First-principles data

Calculations on the reaction [CH3S]* + MoCl5 → Cl* + [CH3S]MoCl4* at a full inhibitor layer of methanethiol (bound by MeSH → CH3S* + ½ H2; 8.1 per nm²) on clean tungsten (110) surface (surface cell area 1.48 nm², p = 10 Pa) with transition-state theory on r2SCAN+rVV10 (remark: not checked against measurements; a lower path may exist; each molecule is taken to wait as the bound ion; from a constrained structure, not a true saddle; the adsorbed precursor is ionized, so this holds only at about one per cell; with estimated vibrations) yield an Arrhenius activation energy for reaction from the adsorbed state (400 °C) of 2.38 eV, a log10 of the prefactor of the reaction from the adsorbed state in s⁻¹ at 400 °C of 11.4 and a log10 of the first-order rate constant for reaction of the adsorbed species, in s⁻¹, at 400 °C of -6.4.
Calculations on the reaction O-H* + Ru(EtCp)2 → O-Ru(EtCp)* + EtCpH (Ru(EtCp)2 = bis(ethylcyclopentadienyl)ruthenium) at a full inhibitor layer of (dimethylamino)dimethyl(3,3,3-trifluoropropyl)silane (bound by SiMe2(C2H4CF3)(NMe2) + H* → SiC5H10F3* + C2H7N; 0.7 per nm²) on methylated a-SiO2 (SiOCH model) with 2.8 Si-CH3 and 1.4 OH per nm² (surface cell area 1.45 nm², p = 10 Pa) with transition-state theory on HSE06-D3(BJ)//r2SCAN+rVV10 (remark: not checked against measurements; an unconfirmed saddle; includes a rearrangement of the surface; one patch of a glass that a learned potential made; the slab may have a lower form; with estimated vibrations) yield an Arrhenius activation energy for reaction from the adsorbed state (250 °C) of 2.65 eV, a log10 of the first-order rate constant for reaction of the adsorbed species, in s⁻¹, at 250 °C of -12.3, a log10(k_rev/s⁻¹) at 250 °C of 7.2 and a decadic logarithm of the reaction probability per incident molecule at 250 °C of -24.1.
With transition-state theory on HSE06-D3(BJ)//r2SCAN+rVV10, we obtain for the reaction [CH2O3S]H* + RuO4 → [CH2O3S]ORuO2(OH)* at a full inhibitor layer of methanesulfonic acid (bound by MeSO3H + NH2* → CH3SO3* + NH3; 3.4 per nm²), less one molecule per cell, on non-crystalline Si3N4 with 4.3 surface NH2 and 4.3 surface NH per square nanometer (surface cell area 1.16 nm², p = 10 Pa) (remark: not checked against measurements; an unconfirmed saddle; its edge-sharing tetrahedra may be unusually reactive; one patch of a glass that a learned potential made; the slab has a lower form; with estimated vibrations) an Arrhenius activation energy for reaction from the adsorbed state (250 °C) of 1.13 eV, a log10 of the first-order rate constant for reaction of the adsorbed species, in s⁻¹, at 250 °C of 0.7, a log10(k_rev/s⁻¹) at 250 °C of -9.4 and a decadic logarithm of the reaction probability per incident molecule at 250 °C of -9.4.
With transition-state theory on optB88-vdW//r2SCAN+rVV10, we obtain for the reaction O-H* + MoOCl4 → O-MoOCl3* + HCl at a full inhibitor layer of aniline (bound by aniline + OH* → C6H6N* + H2O; 4.5 per nm²) on amorphous Al2O3 with 7.2 OH/nm² (surface cell area 1.11 nm², p = 10 Pa) (remark: not checked against measurements; from a constrained structure, not a true saddle; one patch of a glass that a learned potential made; the adsorbed precursor is ionized, so this holds only at about one per cell; the slab has a lower form; with estimated vibrations) an Arrhenius activation energy for reaction from the adsorbed state (400 °C) of 3.29 eV and a log10 of the first-order rate constant for reaction of the adsorbed species, in s⁻¹, at 400 °C of -12.7.